Computed values

According to HSE06, a C–C defect pair (C_Si–C_Si) in Si-I (total spin moment of 0 μB in the 0 charge state and 1 μB in the -1 charge state) (remark: the spin is unsure; may be a broken-symmetry spin state; the pair isn't bound at some charges; from an extrapolated curve; such barriers missed their lab check, and real ones can be far lower) has a classical activation energy for hole capture at charge -1, from the CC diagram of 0.64 eV.